cubic Cu (Fm3̄m), Mn_Cu + B_i defect complex, 108-site supercell, pair separation 4.07 Å, 1 common host neighbor, B coordinated by 6 Cu by r²SCAN → shortest boron-copper distance 1.93 angstrom